{"compound": "NbMo₂", "space_group": "No. 227", "method": "r2SCAN meta-GGA", "energy of formation [eV per atom]": 0.1}
{"compound": "CsRbPdSe₂", "space_group": "No. 44", "method": "rev-vdW-DF2", "remark": "doubtful: it includes the strain energy of another functional's geometry", "energy of formation [eV per atom]": -0.9}
{"compound": "Sn4GeS5Se5", "space_group": "Cm", "method": "vdW-DF3-opt1", "remark": "doubtful: it includes the strain energy of another functional's geometry", "energy of formation [eV per atom]": -0.4}
{"compound": "KGaTe₂", "space_group": "No. 122", "method": "WC", "remark": "doubtful: it includes the strain energy of another functional's geometry", "energy of formation [eV per atom]": -0.6}
{"compound": "Pt₄PdCu₄", "space_group": "No. 139", "method": "PET-OMAD-S (machine-learned potential)", "energy of formation [eV per atom]": -0.1}
{"compound": "tolovkite (IrSbS)", "method": "rSCAN", "remark": "doubtful: it includes the strain energy of another functional's geometry", "energy of formation [eV per atom]": -0.6}
{"compound": "La2ScZn", "space_group": "P4mm", "method": "HSE06 hybrid DFT", "remark": "doubtful: it includes the strain energy of another functional's geometry", "energy of formation [eV per atom]": -0.1}
{"compound": "Rb₂PdBr₄Cl₂", "space_group": "No. 139", "method": "HSE06 hybrid DFT", "energy of formation [eV per atom]": -1.2}
{"compound": "KHfO₃", "space_group": "No. 15", "method": "rMS-RPBEl", "remark": "doubtful: it includes the strain energy of another functional's geometry", "energy of formation [eV per atom]": -2.4}
{"compound": "ZrI2Cl", "space_group": "Amm2", "method": "rVV10", "energy of formation [eV per atom]": -1.5}
{"compound": "HfTi2Ru6Fe3C3", "space_group": "C2/m", "method": "r2SCAN meta-GGA", "energy of formation [eV per atom]": -0.2}
{"compound": "RuPtNi2Al2", "space_group": "P4mm", "method": "GGA-PBEsol", "energy of formation [eV per atom]": -0.4}